Computed values

Q: What does rev-vdW-DF2 give for W$_{3}$NbTe$_{8}$ (Pm, monoclinic)?
A: The density of states within about 0.4 eV of the Fermi level is 0.347 states/eV per atom.

Q: What does PBE+D3(BJ) give for a 2D sheet of 3R-NbSe$_{2}$ (R3m, rhombohedral) (3 layers thick)?
A: The cleavage energy is 0.64 J/m².